{"compound": "TiIrTe4", "space_group": "P2/m", "method": "r²SCAN+rVV10", "V/N [Å3/atom]": 26.8}